## 4H-SiC, substitutional Os on the Si site, 4H polytype, charge +2, spin 1, on the quasi-cubic site of Si, about C3v symmetry, nucleus: Os with 4 C at 1.94 Å, part of the defect and with the most spin
PBEsol on HSE06 geometries results
local spin population from Voronoi analysis: 0.980 electrons

## zinc-blende Si0.5Ge0.5 (F-43m), substitutional Au on the Si site, an ordered alloy, charge 0, spin 1/2, about Cs symmetry, nucleus: Ge with 3 Si at 2.35 to 2.39 Å and 1 Au at 2.43 Å, 4.06 Å from the atom with the most spin
r²SCAN on HSE06 geometries results
remark: not the lowest state that a search found; the ground state is unsure; sensitive to the k-mesh
local spin population from Voronoi analysis: 0.060 electrons

## baddeleyite-type HfO2, W-H pair (W_Hf–H_i), charge 0, spin 1/2, about C1 symmetry, nucleus: Hf with 7 O at 2.06 to 2.25 Å, 3.5 Å from the atom with the most spin
PBEsol on HSE06 geometries results
local spin population from Voronoi analysis: 0.005 electrons

## Si, Bi-Si pair (Bi_Si–Si_i), charge 0, spin 1/2, about Cs symmetry, nucleus: Si with 4 Si at 2.33 to 2.37 Å, 5.27 Å from the atom with the most spin, mean of 2 alike
DD-PBE0 on HSE06 geometries results
local spin population from Voronoi analysis: 0.014 electrons

## beta-Si3N4, Si-Ti pair (Si_N–Ti_Si), charge +2, spin 3/2, on the N site with 3 Si at a mean 1.74 Å, about Cs symmetry, nucleus: Si with 4 N at 1.72 to 1.79 Å, 3.5 Å from the atom with the most spin, mean of 2 alike
PBEsol on HSE06 geometries results
remark: the ground state is unsure
local spin population from Voronoi analysis: 0.006 electrons

## α-Al2O3 (R-3c), Ga-Si pair (Ga_Al–Si_Al), charge 0, spin 1/2, about C3 symmetry, nucleus: Si with 6 O at 1.81 to 1.82 Å, part of the defect, 2.9 Å from the atom with the most spin
r²SCAN on HSE06 geometries results
remark: this charge is never the stable one
local spin population from Voronoi analysis: -0.001 electrons

## Ge, As–vacancy pair (As_Ge–V_Ge), at the measured lattice, charge 0, spin 1/2, about Cs symmetry, nucleus: Ge with 3 Ge at 2.47 to 2.55 Å, 3.52 Å from the atom with the most spin, mean of 2 alike
PBEsol on HSE06 geometries results
remark: probably depends on the cell's size; sensitive to the k-mesh
local spin population from Voronoi analysis: 0.040 electrons

## C (Fd-3m), substitutional Au impurity, charge 0, spin 3/2, about Td symmetry, nucleus: Au with 4 C at 1.91 Å, part of the defect and with the most spin
HSE06 hybrid DFT results
local spin population from Voronoi analysis: 0.638 electrons
s-orbital spin population in the atom's PAW sphere: -0.020 electrons
atomic p spin population ρp (PAW sphere): 0.453 electrons
d-projected spin magnetization within the atom's PAW sphere: 0.355 electrons

## hexagonal La2O3 (P-3m1), substitutional Fe on the La site, charge +2, spin 7/2, about Cs symmetry, nucleus: La with 8 O at 2.35 to 2.85 Å, 4.2 Å from the atom with the most spin
HSE06 hybrid DFT results
local spin population from Voronoi analysis: -0.010 electrons
atomic p spin population ρp (PAW sphere): -0.001 electrons
d-projected spin magnetization within the atom's PAW sphere: -0.004 electrons
Nf↑ − Nf↓ in the atom's PAW sphere: -0.001 electrons

## sinoite (Si2N2O), substitutional Mn on the Si site, charge +1, spin 1, about C1 symmetry, nucleus: Si with 1 O at 1.61 Å and 3 N at 1.71 to 1.77 Å, 3.07 Å from the atom with the most spin, mean of 2 alike
DD-PBE0 on HSE06 geometries results
local spin population from Voronoi analysis: 0.008 electrons

## GaN, Fe-S pair (Fe_Ga–S_N), charge 0, spin 2, about Cs symmetry, nucleus: Fe with 3 N at 1.97 to 2.05 Å and 1 S at 2.29 Å, part of the defect and with the most spin
r²SCAN on HSE06 geometries results
local spin population from Voronoi analysis: 3.472 electrons

## InP, vacancy-H pair (V_P–H_i), charge +1, spin 1/2, about Cs symmetry, nucleus: In with 4 P at 2.55 to 2.56 Å, 4.23 Å from the atom with the most spin, mean of 2 alike
r²SCAN on HSE06 geometries results
remark: this charge is never the stable one
local spin population from Voronoi analysis: 0.018 electrons

## AlN, Sc-vacancy pair (Sc_Al–V_N), charge 0, spin 1/2, about Cs symmetry, nucleus: Sc with 4 N at 2.08 to 2.88 Å, part of the defect and with the most spin
HSE06 hybrid DFT results
local spin population from Voronoi analysis: 0.362 electrons
s-orbital spin population in the atom's PAW sphere: 0.006 electrons
atomic p spin population ρp (PAW sphere): 0.031 electrons
d-projected spin magnetization within the atom's PAW sphere: 0.234 electrons

## monoclinic ZrO2 (P21/c), Ir on Zr's site, charge +3, spin 2, about C1 symmetry, nucleus: Ir with 6 O at 1.86 to 2.00 Å, part of the defect and with the most spin
r²SCAN on HSE06 geometries results
local spin population from Voronoi analysis: 1.525 electrons

## GaAs, substitutional W on the Ga site, charge 0, spin 1/2, about D2d symmetry, nucleus: Ga with 4 As at 2.45 to 2.47 Å, 4.02 Å from the atom with the most spin, mean of 8 alike
HSE06 hybrid DFT results
remark: the ground state is unsure
local spin population from Voronoi analysis: 0.004 electrons
s-orbital spin population in the atom's PAW sphere: 0.001 electrons
atomic p spin population ρp (PAW sphere): 0.003 electrons

## ZrSiO4 (I41/amd), Y on Zr's site next to a vacancy of O, charge 0, spin 1/2, about Cs symmetry, nucleus: Y with 7 O at 2.17 to 2.37 Å, part of the defect, 3.7 Å from the atom with the most spin
PBEsol on HSE06 geometries results
remark: this charge is never the stable one
local spin population from Voronoi analysis: 0.066 electrons

## GaP, Cd-H pair (Cd_Ga–H_i), charge -1, spin 1/2, about C3v symmetry, nucleus: P with 3 Ga at 2.32 to 2.33 Å and 1 Cd at 2.50 Å, 5.6 Å from the atom with the most spin, mean of 3 alike
PBEsol on HSE06 geometries results
remark: this charge is never the stable one
local spin population from Voronoi analysis: 0.021 electrons